Calculated properties

Formula; Symmetry; System; Theory; Remark; Result
SrTcO3; -; (110) film, about 10 Å thick (on the ordered crystal's own axes), with S for the outermost O; hybrid DFT (HSE06); -; calculated smallest direct gap 1.522 eV
ordered Ta0.5Nb0.5Mo; Cmm2; (010) facet, 4.6 Å slab; r2SCAN+SOC; -; density of states within about 0.2 eV of the Fermi level 1.156 states/eV per atom
WMo3Se7Te; Pm; neutral W-on-Mo antisite (next to 6 Se), 24-atom cell; GW (G₀W₀@r2SCAN); -; "calculated widest gap near the Fermi level 1.283 eV; calculated gap between filled and empty levels 1.283 eV"
ScPbIO6; P312; neutral H interstitial, 27-atom cell, from the pure elements; optB88-vdW; doubtful: it includes the strain energy of another functional's geometry; defect formation energy -1.28 eV
Ta2WVS8; Pmm2; -; HSE06+D3(BJ); doubtful: it includes the strain energy of another functional's geometry; energy of formation -1.17 eV/atom
Ba3Li2ZnCd3Ga6; C2; -; hybrid DFT (HSE06); -; calculated band gap 0.00 eV
LuWO4; P2/c; (010) surface, 16.4 Å film; DFT (r2SCAN); -; "mean distance to the nearest neighbour 1.941 Å; distance between the film's outermost nuclei 15.55 Å; shortest distance between two atoms 1.809 Å"
Mg2GaAl3O8; R3m; N_O center (next to 3 Al and 1 Mg), 1/32 substitution; DFT (LDA); doubtful: it includes the strain energy of another functional's geometry; substitution energy 6.11 eV
V8N; P42/mnm; (100) facet, 4.3 Å slab; hybrid DFT (HSE06); -; work function 4.61 eV
A15 Ti3Pd; -; Hg_Pd center, 1/8 substitution; DFT (PBEsol); -; density of states within about 0.4 eV of the Fermi level 1.278 states/eV per atom
RbLi2F3; Immm; (100) facet, 7.7 Å slab; hybrid DFT (HSE06); -; calculated smallest direct gap 7.585 eV
NiCu3Al6; P3m1; (11-20) facet, 4.1 Å slab; DFT (r2SCAN); -; calculated band gap 0.00 eV
MgIr2Sn2; P-3m1; (10-10) facet, 11.6 Å slab; PET-OMat-S (machine-learned potential); -; surface energy 1.37 J/m2
La2ZnIn; P4/mmm; neutral In_Zn center, simulation box of 32 atoms; DFT (r2SCAN); -; density of states within about 0.4 eV of the Fermi level 0.808 states/eV per atom
ordered Hf0.25Zr0.75Zn2; P3m1; neutral V_Zn center (site 2 of 4), 36-atom simulation cell, with respect to the elemental phases; MS0; doubtful: it includes the strain energy of another functional's geometry; defect formation energy 2.13 eV
Np2Pd2In; P4/mbm; (100) facet, 3.8 Å slab; DFT (LDA); not the ground state; surface energy 1.64 J/m2
perovskite CsCaH3; Pm-3m; neutral Li interstitial, 40-atom cell; r2SCAN+D4; -; "calculated widest gap near the Fermi level 3.559 eV; calculated gap between filled and empty levels 0.000 eV"
Ti4AgAl5; P4/mmm; (110) facet, 4.0 Å slab; hybrid DFT (HSE06); -; calculated band gap 0.00 eV
NiZrGeAs; P4/nmm; Co_Ni center, 1/8 substitution; PET-OMat-S (machine-learned potential); -; substitution energy 0.29 eV
Cu2HgGeSSe3; Cm; (010) facet, 16.1 Å slab; HSE12s; -; calculated band gap 1.30 eV
Y2Ta3NbGe4; C222; -; DFT (r2SCAN); -; energy of formation -0.63 eV/atom
Hf2PdCu2; P4/mbm; -; r2SCAN+rVV10; -; density of states within about 0.4 eV of the Fermi level 0.696 states/eV per atom
MgC2; P42/mnm; (110) facet, 5.5 Å slab; HSE06+BSE; -; "binding energy of the lowest direct exciton 1.773 eV; energy of the lowest bright exciton 3.208 eV"
Cu3AsS4; I-42m; -; HSE12s; -; density of states within about 0.4 eV of the Fermi level 0.001 states/eV per atom
MgZr3Sc3Sn; Pm; -; PET-OMat-S (machine-learned potential); -; "transverse speed of sound in a polycrystal 2.821 km/s; elastic Debye temperature 329.8 K"
BaScTe3; P-1; -; DFT (PBEsol); -; "lattice constant a 6.003 Å; lattice constant b 7.858 Å; lattice constant c 8.379 Å"
FeCoHfSi2; I-4m2; neutral V_Fe center, 25-atom simulation cell, with respect to the elemental phases; r2SCAN+rVV10; -; defect formation energy 0.68 eV
scheelite-type SrMoO4; I41/a; Co substituting for Mo, 1 in 8; hybrid DFT (HSE06); -; "calculated gap between filled and empty levels 0.000 eV; net spin moment of the cell 3 μB; largest spin moment on one atom 2.033 μB"
Y2Rh3Cu; R-3m; -; r2SCAN+SOC; -; density of states within about 0.4 eV of the Fermi level 0.694 states/eV per atom
InGa5P6; Pmm2; neutral P_Ga center (site 3 of 3), simulation box of 24 atoms; DFT (r2SCAN); doubtful; "net spin moment of the cell 0.111 μB; largest spin moment on one atom 0.017 μB"
V2FeS4; C2/m; -; TM; -; "density of states within about 0.4 eV of the Fermi level 0.734 states/eV per atom; spin polarisation near the Fermi level -10.30 %; largest spin moment on one atom 2.641 μB"
double perovskite MgLa2ZrO6; -; -; r2SCAN+D3(BJ); -; calculated smallest direct gap 4.818 eV